DFT results

[r2SCAN on HSE06 geometries] indium gallium zinc oxide (InGaZnO4) [P2/m], Mn substituting for Ga (Mn_Ga), Ga/Zn order: rows, defect charge: +2, spin S: 1, approx. point group: Cs: net spin on all the Ga atoms = 0.01 electrons, net spin on all the In atoms = 0.01 electrons, net spin on all the Mn atoms = 1.89 electrons, net spin on all the O atoms = 0.10 electrons, net spin on all the Zn atoms = -0.01 electrons
[r2SCAN+rVV10] zinc blende GaN with Y on 41.7% of the cation sites, stress-free, one quasi-random Ga28Y20N48 cell: effective coordination number of Ga = 4.0, mean bond length of Ga = 1.981 Å, effective coordination number of Y = 4.0, mean bond length of Y = 2.234 Å, effective coordination number of N = 3.6, mean bond length of N = 2.046 Å